- SrCuSi (P63/mmc): HSE03 computed VBM–CBM gap 0.0 eV
- ZnHg4S4Te (I-4): HSE06 computed VBM–CBM gap 0.7 eV
- mercury gallium selenide (P-42m): PBEsol computed VBM–CBM gap 0.7 eV; vs measured: HgGa2Se4 (defect chalcopyrite, I-4): band gap = 1.95 eV (298 K)
- TiMoN2 (Amm2): r2SCAN+D3(BJ)+SOC computed VBM–CBM gap 0.0 eV
- CoSF (P3m1): HSE06 computed VBM–CBM gap 3.0 eV
- ScSbNi2O6 (R3), -1.5% biaxial strain in the (11-20) plane: PBEsol (remark: not the ground state) computed VBM–CBM gap 0.6 eV
- SrLuZn2Si2 (P-3m1), on the lattice of SrLaZn2Si2: MS0 computed VBM–CBM gap 0.0 eV
- Sr2Ni2Ru2Si3Ge (C2): HSE06 computed VBM–CBM gap 0.0 eV
- MgCdGe2P4 (I-4), on the lattice of MgCdSi2P4: HSE06 computed VBM–CBM gap 2.0 eV
- TaNi2 (Fd-3m): HSEsol computed VBM–CBM gap 0.0 eV
- wurtzite zinc(II) oxide, -0.75% biaxial strain in the (10-10) plane: PBEsol computed VBM–CBM gap 0.7 eV; vs measured: unstrained ZnO (P63mc): band gap = 3.2 eV (300 K)
- NbTi3Sb2P2 (P3m1), -1.5% uniaxial strain along [0001]: HSE06 computed VBM–CBM gap 0.0 eV